crystal & symmetry & method & result \\
\hline
PdIrNbTa & #47 & r²SCAN & average Ta Bader charge 1.13 e; average Nb Bader charge 1.06 e; average Ir Bader charge -1.35 e; average Pd Bader charge -0.84 e \\
C₁₂H₁₂AgN₃O₃S & #2 & r2SCAN+rVV10 & average volume per atom 10 Å^3/atom \\